CuAl2 [I4/mcm], randomly placed Re atoms on Cu sites, 2.9 per 100 lattice sites, or 9% of the Cu sites, atoms at rest, averaged over directions / r2SCAN + Kubo-Greenwood on PBEsol geometries / residual (zero-temperature) resistivity: 35.3 μΩ·cm / concentration-normalised residual resistivity of the defects: 12 μΩ cm per % of sites